r²SCAN+rVV10 run on InAlGa4N6 (R3) finished: average electron effective mass = 0.18 m_0